formula	case	theory	remark	stable charge with the Fermi level at the VBM of 4H-SiC [e]	stable charge with the Fermi level at the CBM of 4H-SiC [e]
C dangling bond (backed by three Si, a C adatom over a second-layer C) with added H near the interface of SiO2 on the polar faces of 4H-SiC	0.4 Å into a-SiO₂ from interface 1, SiO₂/4H-SiC(0001) (Si face)	TASK	one site in one model; shallow levels aren't counted; a lower structure may be missing; the defect moves or rebonds away from this site	2	0.00